DFT results

transition-state theory on rev-vdW-DF2//r2SCAN+rVV10 predicts that the reaction MoO2Cl2 → MoO2Cl* + Cl* at a full inhibitor layer of butanoic acid (bound by nPrCOOH → C4H7O2* + ½ H2; 5.6 per nm²) on bare TiN(100) slab (1.78 nm² slab cell, gas phase at 10 Pa) (remark: not checked against measurements; from a constrained structure, not a true saddle; its electronic state is in doubt; with estimated vibrations) has a log10 of the reaction probability per collision (400 °C) of -27.6. transition-state theory on rev-vdW-DF2//r2SCAN+rVV10 gives the reaction O-H* + HfCl4 → O-HfCl3* + HCl at a full inhibitor layer of aniline (bound by aniline + OH* → C6H6N* + H2O; 4.2 per nm²), less one molecule per cell, on amorphous HfO2 surface with an OH density of 6.7 nm⁻² (1.19 nm² slab cell, gas phase at 10 Pa) (remark: not checked against measurements; from a constrained structure, not a true saddle; one patch of a glass that a learned potential made; the top may be a constrained point on the way into the layer; with estimated vibrations) a log10 of the reaction probability per collision (250 °C) of -3.1. transition-state theory on ωB97M-V//r2SCAN+rVV10 gives the reaction Ru(PhEt)(Et-chd) → Ru(PhEt)* + Et-chd (Ru(PhEt)(Et-chd) = (1-ethyl-1,4-cyclohexadiene)(ethylbenzene)ruthenium) at a full inhibitor layer of (dimethylamino)trimethylsilane (bound by SiMe3(NMe2) + H* → SiC3H9* + C2H7N; 2.8 per nm²) on amorphous SiO2 surface with an OH density of 4.1 nm⁻² (1.45 nm² slab cell, gas phase at 10 Pa) (remark: not checked against measurements; a higher saddle may lie on the way; from a constrained structure, not a true saddle; one patch of a glass that a learned potential made; the constraint may raise the top; the slab has a lower form; the true top may be higher; with estimated vibrations) a log10 of the reaction probability per collision (250 °C) of -34.4. transition-state theory on r2SCAN+rVV10 gives the reaction MoCl5 → MoCl4* + Cl* at a full inhibitor layer of iodoethane (bound by EtI → C2H5* + I*; 2.6 per nm²), less one molecule per cell, on pristine Mo(110) (1.54 nm² slab cell, gas phase at 10 Pa) (remark: not checked against measurements; an upper limit; the inhibitors move aside, over an unknown barrier; with estimated vibrations) a log10 of the reaction probability per collision (400 °C) of 0.0.